Simulation summary

| Compound | Symmetry | Theory | Remark | Highest Γ-point phonon frequency [cm⁻¹] |
|---|---|---|---|---|
| orthorhombic ordered In0.5Al0.5N | Pmn21, No. 31 | GGA-PBE | without LO-TO splitting | 704 |
| monoclinic Hf3NbTi2C6 | C2/m, No. 12 | PET-MAD-S 1.6 (machine-learned potential) | without LO-TO splitting | 702 |
| cubic CsKTe | F-43m, No. 216 | PET-OMAD-S+D3(BJ) (machine-learned potential) | without LO-TO splitting | 96 |
| rhombohedral TiZr2Se6 | R-3, No. 148 | LDA | without LO-TO splitting | 268 |